Ag3IrO4 in P4122
functional: DFT (r2SCAN)
nearest neighbours (Ir–O): 1.95 Å
nearest neighbours (Ag–O): 2.13 Å

NbPd4Pt2 in P1
functional: DFT (r2SCAN)
nearest neighbours (Nb–Pd): 2.64 Å
nearest neighbours (Nb–Pt): 2.66 Å
nearest neighbours (Pd–Pd): 2.68 Å